First-principles data

Task: estimate the GGA-PBEsol result for cubic AgMgPdZn (space group F-43m).
Answer: formation energy -0.4 eV per atom

Q: What does TM give for CsKLi2Te2 (space group P-3m1)?
A: The volume is 32 Å³ per atom.